DFT results

transition-state theory with Eckart tunneling on PBE0-D3(BJ)//ωB97X-D3(BJ) run on gas-phase reaction MoOCl4 + Si(NH2)(OSiH3)3 → MoO(NH2)Cl3 + SiCl(OSiH3)3, second reactant: a molecular model of an amino group on oxide; surface modeled: silicon oxynitride (remark: not checked against measurements) finished: log10 of the rate constant in cm³ molecule⁻¹ s⁻¹ (100 °C, high-pressure limit) = -20.8, log10 of the rate constant in cm³ molecule⁻¹ s⁻¹ (200 °C, high-pressure limit) = -20.2, log10 of the rate constant in cm³ molecule⁻¹ s⁻¹ (300 °C, high-pressure limit) = -19.8, log10 of the rate constant in cm³ molecule⁻¹ s⁻¹ (400 °C, high-pressure limit) = -19.4
HSE06 (partly with r2SCAN force constants) + T-matrix run on GaAs, fluorine interstitial defect (F_i), charge state -1 (remark: not checked against measurements; the defect's scattering is probably a little low; a weak resonance can come from the cell's size) finished: resonant phonon-scattering frequency = 1.1 THz
r2SCAN run on fcc Cu(111) / L12 Al3Zr(111) junction, bottom layer named first, 16:3 surface-cell coincidence, residual strain ≤ 0.5%, close-packed rows at 30° to those of the preceding crystal (remark: this method missed its lab check; an idealized interface) finished: work of adhesion (between the lower Cu and the upper Al3Zr) = 2.46 J/m²
rev-vdW-DF2 run on the reaction Ta(HCl)(NH)Cl3* → Ta(NH)Cl3* + HCl* on N-terminated ε-TaN(10-11) (remark: this method missed its lab check; a reactant or product has no intact minimum) finished: activation barrier from the adsorbed reactant = 0.06 eV
RPBE//rev-vdW-DF2 run on the reaction CoCp2* → Co(Cp)* + (Cp)* on Al/Co-terminated CoAl(110) (remark: the program warned about an electronic state; the saddle has no imaginary mode on a rigid slab; DFT didn't follow the whole path; the reactant is unbound in this method, so this means little) finished: activation barrier from the adsorbed reactant = 0.89 eV
rev-vdW-DF2//r2SCAN+rVV10 run on rutile SnO2(110) fluorinated to a coverage of 9.3 F atoms/nm², reaction SnH3* + F* → Sn vacancy + SnH3F(g) at a top Sn atom (originally bonded to 5 O and 1 F), surface unit cell of 1.29 nm² (remark: not checked against measurements; a state may be metastable; sensitive to the slab's thickness) finished: desorption energy of the etch product = 1.38 eV
r2SCAN run on AlN with 16.7% cation-site Gd doping in the layered-hexagonal (h-BN-type) phase, layers held planar, εxx = εyy = -2% referred to the wurtzite phase's (0001) plane, one SQS realization, Al40Gd8N48 (remark: not checked against measurements) finished: energy relative to the wurtzite film = 542.1 meV per formula unit
r2SCAN + T-matrix and Boltzmann transport run on bromellite (BeO), substitutional indium on the beryllium site (In_Be), defects of charge -1 at 1 × 10²⁰ cm⁻³, no scattering by free electrons or holes (remark: this method missed its lab check on dopants that give free carriers; the defect's scattering is probably a little low) finished: mean phonon-defect scattering rate (3 THz) = 350 ns⁻¹, mean phonon-defect scattering rate (4 THz) = 380 ns⁻¹, mean phonon-defect scattering rate (6 THz) = 86 ns⁻¹, mean phonon-defect scattering rate (8 THz) = 150 ns⁻¹, mean phonon-defect scattering rate (12 THz) = 200 ns⁻¹, mean phonon-defect scattering rate (16 THz) = 250 ns⁻¹
r2SCAN ΔSCF on r2SCAN+rVV10 geometries run on clean (0001)-oriented α-Al2O3 surface, surface Al atom (bonded to 5 O; 1.6 Å below the adsorbate-free surface's top heavy atom) beside reacted WF6 (split into F4W (on Al and O) and 2 × F (on Al)), surface coverage 0.73 nm⁻² (remark: its lab check passed, but had no case like this; its calibration, in a metal, may not carry over; other products may be lower) finished: core-level Al 2p3/2 binding energy (from the vacuum level of the adsorbate-free surface, calibrated to one measured line) = 79.54 eV
G₀W₀@r2SCAN + r2SCAN relaxation energies run on MgO, substitutional arsenic on the magnesium site (As_Mg) (remark: the host's gap may be too narrow; not converged with the cell's size; not checked against measurements) finished: transition level above valence band (+1/0) = 6.27 eV
RPBE on rescaled r2SCAN geometries run on Ru (space group P63/mmc), substitutional Ti-Ti pair on Ru sites, supercell of 96 sites, pair distance 2.83 Å, ideal sites 2.71 Å apart, 4 shared host neighbours (remark: the same calculation in r2SCAN missed its lab check on indium's pairs in Cu and Ag) finished: binding energy (positive if they attract) = -0.297 eV
ωB97M-V//ωB97X-D3(BJ) run on gaseous CBr2I, name: dibromoiodomethyl radical finished: C 2p share of the orbital emptied by vertical ionization = 48 %, Br 4p share of the orbital emptied by vertical ionization = 29 %, I 5p share of the orbital emptied by vertical ionization = 17 %, root-mean-square radius of the orbital emptied by vertical ionization = 1.9 Å